DFT results

| Formula | Space group | Theory | Result | experimental value |
|---|---|---|---|---|
| La₄IrSi₃ | Pmm2 | DFT-r2SCAN | d_NN(Ir–Si) 2.48 Å; distance between nearest silicon atoms 2.49 Å; d_NN(La–Ir) 3.10 Å; d_NN(La–Si) 3.12 Å | - |
| C₁₅H₉Br₃N₂O₂ | P1 | r2SCAN+rVV10 | ⟨V_Bader⟩(C) 9.6 Å3; ⟨V_Bader⟩(H) 5.7 Å3; ⟨V_Bader⟩(O) 17.3 Å3; ⟨V_Bader⟩(N) 12.4 Å3; ⟨V_Bader⟩(Br) 35.2 Å3 | - |
| Ba₇Bi₃O₂ | I4/mmm | r2SCAN+rVV10 | volume per atom 34.8 Å³/atom | - |
| Sr2Cu3InSn4 | P-4m2 | DFT-r2SCAN | Sr 4d projected DOS at the Fermi level (states/eV per Sr atom) 0.26; Cu 3d projected DOS at the Fermi level (states/eV per Cu atom) 0.11; In 5s projected DOS at the Fermi level (states/eV per In atom) 0.033; In 5p projected DOS at the Fermi level (states/eV per In atom) 0.10; Sn 5s projected DOS at the Fermi level (states/eV per Sn atom) 0.042; Sn 5p projected DOS at the Fermi level (states/eV per Sn atom) 0.40 | - |
| NiAu₂Bi₄ | R3̄m | r2SCAN+rVV10 | Ni 3d projected DOS at the Fermi level (states/eV per Ni atom) 0.57; Au 5d projected DOS at the Fermi level (states/eV per Au atom) 0.12; Bi 6s projected DOS at the Fermi level (states/eV per Bi atom) 0.033; Bi 6p projected DOS at the Fermi level (states/eV per Bi atom) 0.60 | - |
| C₁₈H₁₇FN₂O | P1̄ | DFT-HSE06 | theoretical minimum vertical gap between the valence and conduction bands 3.50 eV; theoretical band gap with SOC 3.50 eV | - |
| C₆H₃Br₃N₂ | Pca2₁ | r2SCAN+rVV10 | Br 4p electron count per atom (filled states) 4.9; occupied Br 4p band center relative to the valence band maximum -2.99 eV | - |
| SrCu₂Zn₃ | P6/mmm | DFT-r2SCAN | elastic shear modulus 30.2 GPa; Young's modulus E 79.9 GPa; Poisson's ratio σ 0.32; crystallographic density D_x 6.62 g cm⁻³; bulk modulus (K) 74.2 GPa; universal anisotropy index A^U 0.24 | - |
| BaYInO₄ | P2₁/c | DFT-r2SCAN | In 5p electron count per atom (filled states) 0.8; occupied In 5p band center relative to the valence band maximum -2.83 eV; O 2p electron count per atom (filled states) 5.1; occupied O 2p band center relative to the valence band maximum -1.53 eV | - |
| FePt | Cm | DFT-r2SCAN | crystallographic density D_x 14.8 g cm⁻³ | FePt (tetraferroplatinum, tetragonal, P4/mmm): density 15.16 g/cm³ |
| Ba₂Co(OH)₆ | P2₁/c | r2SCAN+U | mean Co spin magnetic moment including the spin polarization it induces 3 μ_B | - |
| Hf3ZrZnGa11 | P4mm | DFT-r2SCAN | imaginary dielectric function ε_2 (interband only) at 3 eV 25; imaginary dielectric function ε_2 (interband only) at 5 eV 12 | - |
| ZrMnPd₆ | P4/mmm | DFT-r2SCAN | largest local spin moment inside an integration sphere 4.26 μ_B | - |
| MnZr₂S₄ | Cm | DFT-r2SCAN | Mn 3d projected DOS at the Fermi level (states/eV per Mn atom) 0.37; Zr 4d projected DOS at the Fermi level (states/eV per Zr atom) 0.52; S 3p projected DOS at the Fermi level (states/eV per S atom) 0.047 | - |
| Bi₄As₂Se₃ | P3̄m1 | r2SCAN+rVV10 shifted to the HSE06 gap | theoretical energy difference ΔE (absorption onset minus band gap) 0.32 eV; E_onset (direct absorption, α = 10/μm) 1.20 eV; α_direct at λ = 589 nm 130 per μm; ideal solar cell efficiency for a 0.5 μm thick absorber with direct absorption only 16.5 % | - |
| Cs₂ReF₆ | P3̄m1 | DFT-r2SCAN | formation enthalpy -2.80 eV per atom | - |